Simulation summary

Compound & System & Method & Remark & Result \\
\hline
the reaction AlCl4* → AlCl3* + Cl* on Al-terminated γ-TiAl(110) & - & harmonic transition-state theory on r2SCAN+rVV10//rev-vdW-DF2 & the same calculation in rev-vdW-DF2 missed its lab check on barriers; the slab's lower magnetic state isn't used & log10 of the forward rate constant in s⁻¹ at 200 °C 12.0; log10 of the forward rate constant in s⁻¹ at 300 °C 12.1; log10 of the forward rate constant in s⁻¹ at 400 °C 12.1; log10(k$_{rev}$/s⁻¹) at 300 °C, per site at unit coverages 9.4 \\
clean (111) facet of Cu$_{2}$O & ordered monolayer of the thiol C6H5F9S (R-SH → RS* + H*, R = 1H,1H,2H,2H-perfluorohexyl, H* on a surface anion), 2.15 × 10¹⁴ molecules/cm², 2 per cell & rev-vdW-DF2 & this kind of calculation missed its lab check; a non-stoichiometric surface may be more stable; includes a rearrangement of the surface & monolayer thickness (top atom of the uncoated surface to top atom of the molecules, excluding H) 6.3 Å \\
Si(GeH$_{3}$)(SiH$_{3}$)$_{2}$-H + OH⁻ (aqueous Si-H cleavage, SiGe cluster model) & 3 additional explicit H₂O, etchant at 1 mol L⁻¹, associative reaction path & ωB97M-V/SMD//B3LYP-D4 & this method missed its lab check & Gibbs free energy of association of the separated reactants into the reactant complex at 25 °C 31.5 kJ/mol; ΔG‡(TS1) vs. separated reactants (Si–O formation, 25 °C) 53.2 kJ/mol; ΔG$_{IM}$ relative to the sum of the isolated reactants (adduct intermediate, T = 25 °C) 22.3 kJ/mol; G$_{rel}$ of the second TS (Si–H bond rupture with H transfer, 25 °C, zero at the isolated reactants) 77.6 kJ/mol; Gibbs free energy change from the separated reactants to the product complex at 25 °C -52.0 kJ/mol \\
a-InGaZnO$_{4}$ & In atom (bonded to 6 O; 3.02 Å from the defect) at interstitial H (charge -1; as a hydroxyl; nearest metals In at 2.4 Å, Zn at 2.5 Å, Ga at 2.6 Å, Zn at 2.9 Å and In at 3.0 Å) & r2SCAN meta-GGA & not checked against measurements; a learned potential made the glass; the structure isn't a minimum in HSE06; it may ionize in a larger cell; metals trap two of the electrons, and in HSE06 such forms are almost never as stable as charge +1; without the cell's charged background, about 0.2 eV higher per unit of positive charge; with the core hole its sign may differ & initial-state In 1s core-level shift (CLS) from the mean In binding energy in the defect-free film 0.40 eV; change in the atom's initial-state In 1s binding energy on introducing the defect 0.30 eV \\